Task: estimate the harmonic transition-state theory on r²SCAN+rVV10//rev-vdW-DF2 result for the reaction Mo((CH3)3CN)* + O* → Mo(CH3C(CH2)(CH3)N)* + OH* on Mo(110) (remark: the same calculation in rev-vdW-DF2 missed its lab check on barriers; the barrier may be far too high, as the path may not begin at the reactant's lowest pose).
Answer: base-10 logarithm of the per-site reverse rate constant in s⁻¹ at 300 °C and unit coverages 5.2